We ran DFT (r2SCAN) on a (010) film of TiCoNi2Al2 (about 12 Å thick (on the ordered crystal's own axes), with Cu for the outermost Al) and found that its near-Fermi-level density of states (DOS, window half-width ≈ 0.2 eV) is 0.638 states/eV per atom.

When trigonal CdBiSb [#156] is calculated with OFR2, the near-Fermi-level density of states (DOS, window half-width ≈ 0.2 eV) is 0.454 states/eV per atom.

We ran DFT (r2SCAN) on the tetragonal ZrV2B2 (100) surface [#139] (5.1 Å film) and found that its near-Fermi-level density of states (DOS, window half-width ≈ 0.2 eV) is 0.617 states/eV per atom, its spin polarisation in the vicinity of the Fermi level is -13.95 % and its largest on-site spin moment is 1.237 Bohr magnetons.

When the monoclinic Ni5Ge (100) surface [#12] (3.7 Å film) is calculated with r²SCAN+rVV10, the near-Fermi-level density of states (DOS, window half-width ≈ 0.2 eV) is 0.886 states/eV per atom, the spin polarisation in the vicinity of the Fermi level is -67.65 % and the largest on-site spin moment is 0.615 Bohr magnetons.

We ran DFT (LDA) on the trigonal GePbC (11-20) surface [#164] (7.7 Å film) (remark: doubtful) and found that its near-Fermi-level density of states (DOS, window half-width ≈ 0.2 eV) is 0.513 states/eV per atom.

We ran hybrid DFT (HSE06) on the tetragonal TaNi4Al5 (110) surface [#123] (6.0 Å film) (remark: doubtful) and found that its near-Fermi-level density of states (DOS, window half-width ≈ 0.2 eV) is 0.413 states/eV per atom.

When the (100) surface of Ba2ScO4 [I4/mmm] (6.2 Å film) is calculated with WC, the near-Fermi-level density of states (DOS, window half-width ≈ 0.2 eV) is 1.085 states/eV per atom.

We ran r²SCAN+SOC on the (110) surface of MgLa2Al [Fm-3m] (13.5 Å film) and found that its near-Fermi-level density of states (DOS, window half-width ≈ 0.2 eV) is 0.912 states/eV per atom.

When the (110) surface of Ga2Al3O8 [C2/m] (14.5 Å film) is calculated with DFT-PBEsol, the near-Fermi-level density of states (DOS, window half-width ≈ 0.2 eV) is 0.450 states/eV per atom.

When the orthorhombic Y3GaSe2 (010) surface [#71] (14.4 Å film) is calculated with DFT (r2SCAN), the near-Fermi-level density of states (DOS, window half-width ≈ 0.2 eV) is 0.246 states/eV per atom.

When the hexagonal Ti2TaZn6 (10-10) surface [#191] (12.6 Å film) is calculated with HSEsol, the near-Fermi-level density of states (DOS, window half-width ≈ 0.2 eV) is 0.581 states/eV per atom.

We ran DFT (LDA) on monoclinic Sr3Au4Al2 [#12] and found that its near-Fermi-level density of states (DOS, window half-width ≈ 0.2 eV) is 0.564 states/eV per atom.